diamond cubic Si [Fd-3m, no. 227], N_i–C_i center, charge 0, Cs symmetry, local vibrational mode: the 2nd highest of 6, shared by the defect's N and C by r2SCAN meta-GGA -> harmonic vibrational frequency 1000 cm-1, ω_harm (64-site cell, 1 k-point) 1011 cm-1, ν̃_harm (¹⁴N → ¹⁵N at the defect's N) 978 cm-1, harmonic vibrational wavenumber after ¹²C → ¹³C isotopic substitution of the defect's C 989 cm-1
quartz (SiO2) [P3_221, no. 154], Hf_Si–C_Si center, charge 0, C1 symmetry, local vibrational mode: the 3rd highest of 5, in a phonon gap by HSE06 at r²SCAN's lattice (remark: its lab check passed, but had no case like this; the structure may be metastable in r2SCAN) -> harmonic vibrational frequency 1013 cm-1
baddeleyite (ZrO2), Ti_Zr–C_O center, charge -2, at a 4-fold site of O, C1 symmetry, local vibrational mode: the only one, mainly a stretch of Ti-C by PBEsol at r²SCAN's lattice (remark: its lab check passed, but had no case like this; the structure may be metastable in r2SCAN) -> harmonic vibrational frequency 839 cm-1
otherwise H-covered Ge(110), band of the Ge-H stretch of GeH bonded to three Ge (2 modes per cell) at the reacting site before the step GeH3* → GeH* + H2(g) (at two bonded surface atoms (Ge-GeH3 and Ge-H)), 1.4 nm² cell by rev-vdW-DF2 -> harmonic band position averaged over modes with intensities as weights 1953 cm-1
hydroxylated α-Al2O3(0001), with 15.3 bridging OH per nm², band of the skeletal bend at Mo bonded to five F and O (one mode per cell) at the reacting site before the step O-MoF5* + H2O → O-MoF4(OH)* + HF (earlier: MoF6 binds at O-H and loses F as HF), 1.4 nm² cell by rev-vdW-DF2 (remark: such values missed their lab check in r2SCAN+rVV10; less sure, as it couples to atoms that were held) -> harmonic frequency 309 cm-1
(0001) surface of β-Si3N4 bearing 6.0 NH2 and 6.0 NH per square nanometer, band of the Si-N stretch of NH2 bonded to Si (mixed with the motion of the slab's own bonds; rock of NH2 bonded to Si; one mode per cell) at the reacting site after the step N-MoF5* + N2H4 → N-MoF4(NHNH2)* + HF (earlier: MoF6 binds at N-H and loses F as HF; one surface proton had also moved), 1.5 nm² surface cell by DFT (PBEsol) (remark: such values missed their lab check in r2SCAN+rVV10; the product may have lower forms) -> harmonic frequency 885 cm-1
4H-SiC, H_i–C_Si center, 4H polytype, charge -1, Cs symmetry, local vibrational mode: the highest of 3, mainly a stretch of C-H by HSE06 at r²SCAN's lattice (remark: rough, as the stretch pulls hard on its neighbours) -> harmonic vibrational frequency 2698 cm-1
monoclinic HfO2 [P21/c], N on O's site next to N on O's site, charge +1, at a 3-fold site of O, C1 symmetry, local vibrational mode: the only one, mainly a stretch of N-N by PBEsol at r²SCAN's lattice (remark: its lab check passed, but had no case like this) -> harmonic vibrational frequency 1138 cm-1
wurtzite GaN, Sn_Ga–Li_Ga center, charge 0, C1 symmetry, local vibrational mode: the 5th highest of 5, in a phonon gap by r2SCAN meta-GGA (remark: its lab check passed, but had no case like this) -> harmonic vibrational frequency 367 cm-1, harmonic frequency with ⁶Li replacing ⁷Li at the defect's Li site 387 cm-1
beta-Ga2O3 [C2/m], C on O's site next to Zr on Ga's site, charge -1, at a 6-fold site of Ga and a 4-fold site of O, C1 symmetry, local vibrational mode: the only one, mainly a stretch of Ga-C by PBEsol at r²SCAN's lattice (remark: its lab check passed, but had no case like this) -> harmonic vibrational frequency 905 cm-1